[r²SCAN] Sc7In3N2 (space group I4/mmm): shear modulus = 49 GPa, Young's modulus = 126 GPa
[r2SCAN+rVV10] thortveitite-type Ca₂As₂O₇ (space group #12): net moment = 0.0 μB/atom
[r²SCAN] AlCdSbTe (space group #160), (112̄0) slab: ionization energy = 5.3 eV
[r2SCAN+rVV10] MnCu₂SiSe₄ (space group #31): energy of formation = -0.5 eV/atom
[r2SCAN+rVV10] Rb₂PtC₄N₄ (space group #14): density = 3.58 g/cm³, energy above competing phases = 31 meV/atom, cohesive energy = 5.50 eV/atom
[r²SCAN] Pd₇Mn₃ (space group #65): energy of formation = -0.4 eV/atom
[TASK] Al₂InAs₃ (space group #9): calculated excess of the least direct gap over the band gap in TASK = 0.03 eV
[PBEsol] Mg31Ru32TlP32 (space group Cm): density = 6.18 g/cm³, energy above competing phases = 18 meV/atom, states at Fermi level = 0.43 per eV per atom
[PBEsol] YGe₃ (space group #63): volume = 20 Å³/atom
[r²SCAN] Al₄InAgSe₈ (space group #5): calculated least direct gap = 1.21 eV
[r2SCAN+rVV10] Ga₂Ag₄Sr (space group #65): elongation of the equilibrium shape = 1, flatness of the equilibrium shape = 1.06, share of the equilibrium shape on its main form of face = 26 %, mean surface energy of the equilibrium shape = 1.084 J/m², formation energy of a 5 nm particle = -0.063 eV per atom, sphericity of the equilibrium shape = 0.97
[r²SCAN] Mn6FeZnN2 (space group P4/mmm) (remark: the magnetic order is undecided): net moment = 1.7 μB/atom
[r2SCAN+rVV10] Au₄Pt₅ (space group #164): density = 20.26 g/cm³, energy above competing phases = 20 meV/atom, cohesive energy = 5.01 eV/atom, states at Fermi level = 0.93 per eV per atom
[r²SCAN] Ni₆NbHf (space group #25), (001) slab (remark: on the first side of (001), next to Hf and Ni): barrier to splitting adsorbed H2O in r2SCAN = 0.36 eV, transition-state energy for splitting H2O in r2SCAN = -0.163 eV
[the study of doping limits (r2SCAN, against HSE06's band edges)] BeZnO₂ (space group #33): p-type doping limit above the valence-band top = 0.59 eV, n-type doping limit below the conduction-band bottom = 0.09 eV
[HSE06] Cu2ZnSnTe3Se (space group Cm): energy of formation = -0.4 eV/atom
[r2SCAN, against HSE06's band edges] GaZn₂CuTe₄ (space group #121), chromium replacing gallium: defect's donor level, below the conduction-band bottom = 1.44 eV, defect's acceptor level, above the valence-band top = 0.80 eV, defect's deepest level, from the nearer band edge = 0.80 eV
[r2SCAN+rVV10] PbAg₂Se₂S (space group #36) (remark: with most of the surface rearranged): elongation of the equilibrium shape = 1.09, flatness of the equilibrium shape = 1.27, share of the equilibrium shape on its main form of face = 51 %, mean surface energy of the equilibrium shape = 0.264 J/m², formation energy of a 5 nm particle = -0.071 eV per atom, sphericity of the equilibrium shape = 0.91
[r2SCAN+U, scaled to measurement] Cd₂MgS₃ (space group #36): energy of Mn²⁺'s emission from r2SCAN+U = 2.33 eV
[r2SCAN+rVV10] AlZn₂AgSe₄ (space group #121): elongation of the equilibrium shape = 1, flatness of the equilibrium shape = 1.009, share of the equilibrium shape on its main form of face = 47 %, mean surface energy of the equilibrium shape = 0.56 J/m², formation energy of a 5 nm particle = -0.655 eV per atom, sphericity of the equilibrium shape = 0.93
[r²SCAN] Ba3VO6 (space group Cmc21): volume = 20 Å³/atom
[r²SCAN] Er2Si2O7 (space group C2/m): energy of formation = -3.5 eV/atom
[HSE06] Ag2TeS3 (space group Cc): calculated least direct gap = 1.95 eV, calculated band gap with spin-orbit coupling = 1.92 eV
[vdW-DF3-opt2] 1T'-TaTe₂: density = 9.22 g/cm³, energy above competing phases = -41 meV/atom, states at Fermi level = 0.36 per eV per atom; vs measured: density = 9.4 g/cm³ (monoclinic, 298 K)
[HSE06] Ag2Ga2TeS3 (space group C2): calculated band gap = 1.9 eV
[DD-r2SCANH with spin-orbit coupling] α-AgSbS2 (space group C2/c): excess of the least direct gap over the band gap by DD-r2SCANH = 0.18 eV
[HSE06] pyrochlore Hf₂Y₂O₇: calculated band gap = 4.8 eV
[r2SCAN+rVV10] Ga₂TeS₅ (space group #1): energy of formation = -0.4 eV/atom
[r²SCAN] rhombohedral AlF₃, spin-paired calculation: energy of formation = -3.9 eV/atom; vs measured: AlF3 (hexagonal, R-3c): formation enthalpy = -1504.1 kJ/mol (298 K)
[r2SCAN+U+rVV10, with faces that a learned potential relaxed and DFT didn't] CuMnO2 (space group C2/m): formation energy of a 5 nm particle, from slabs that a learned potential relaxed and DFT didn't = -1.415 eV per atom
[r²SCAN] V₂NbC₂ (space group #166), interstitial arsenic atom: binding energy of one added As atom = -2.73 eV, volume that one added As atom takes up = 17.0 Å³, change of the cell's net moment with one As atom added = 0.00 μB
[the study of a defect (r2SCAN, against HSE06's band edges)] Al₂AsP (space group #115), interstitial hydrogen atom: defect's formation energy in mid-gap, under the growth that favours it = 1.86 eV